Formula & Symmetry & Theory & Atomic volume [A^3/atom] \\
\hline
Mo$_{4}$Ta & No. 139 & r2SCAN & 16.1 \\